r2SCAN predicts that YSc2MgC [P4/mmm] has a density of electronic states at εF of 0.66 per eV per atom. r2SCAN predicts that Au3 Ca3 Mg1 [Cmcm, No. 63] has a density of electronic states at εF of 0.54 per eV per atom. r2SCAN predicts that La9MgIn2 [P4/mmm] has a density of electronic states at εF of 1.09 per eV per atom. r2SCAN gives Bi12 O20 Y1 [I23, No. 197] a density of electronic states at εF of 0.37 per eV per atom. r2SCAN gives Ga1 O6 Sr1 Te1 [P-31c, No. 163] a density of electronic states at εF of 0.86 per eV per atom. r2SCAN gives La1 Si2 Zn2 [P4/mmm, No. 123] a density of electronic states at εF of 0.28 per eV per atom. r2SCAN predicts that Ag5Au2Sn [Pbam] has a density of electronic states at εF of 0.28 per eV per atom. r2SCAN+rVV10 predicts that Sr3SnN [Pm-3m] has a density of electronic states at εF of 0.76 per eV per atom.